Calculations on bulk ferroelectric HfO2 (Pca2_1) (stress-free) with r²SCAN+rVV10 (remark: not checked against measurements) yield an edge a of its 12-atom cell of 5.221 Å, an edge b of its 12-atom cell of 5.012 Å and an edge c of its 12-atom cell of 5.035 Å.
Calculations on bulk ferroelectric Hf0.5Zr0.5O2 (Pca2_1) (ordered alloy, at +1% biaxial strain in its (111) plane) with r²SCAN+rVV10 (remark: not checked against measurements) yield an edge a of its 12-atom cell of 5.270 Å, an edge b of its 12-atom cell of 5.055 Å and an edge c of its 12-atom cell of 5.074 Å.